Simulation summary

When D019 Ti3In (space group P63/mmc) is calculated with r2SCAN meta-GGA, the volume is 18.0 Å³ per atom.

We ran HSE06+D3(BJ) on Sn3ZrTe8 (space group P2/m, no. 10) and found that its computed band gap is 0.00 eV.